Computed values

a free-standing (001) film of 6 cation layers cut from antipolar orthorhombic (Pbca) Hf0.5Zr0.5O2, indexed on a 10.0 × 5.2 × 5.1 Å cell, Hf and Zr in alternate planes, bare, doped with 1 Si for Hf per 53 Å² cell, dopants in the middle layers | r²SCAN on r²SCAN+rVV10 geometries (remark: not checked against measurements) | ΔE_sol (reactant α-cristobalite, product m-HfO2) 2.213 eV per Si | absolute change on doping in the vacuum-level difference between the two faces 0.03 eV
T-phase (P42/nmc) ZrO2 (101) film with 6 layers of metal ions and vacuum on both sides, 3.6 × 3.6 × 5.2 Å indexing cell, p(1×2), bare, 1 Si_Zr per 91 Å² cell, dopants away from both surfaces in the middle layers | r²SCAN on r²SCAN+rVV10 geometries (remark: not checked against measurements) | ΔE_sol (reactant α-cristobalite, product m-ZrO2) 0.918 eV per Si | absolute change on doping in the vacuum-level difference between the two faces 0.02 eV
free-standing (111) slab of monoclinic (P21/c) HfO2 with 6 cation layers, clean surfaces, 1 substitutional Si for Hf in a 49 Å² lateral cell, dopants in the outermost cation layer | r²SCAN+rVV10 (remark: not checked against measurements) | ΔE_sol (reactant α-cristobalite, product m-HfO2) 0.380 eV per Si | ΔE_vac(doped) − ΔE_vac(undoped) with ΔE_vac taken as dopant-side face minus far face 0.33 eV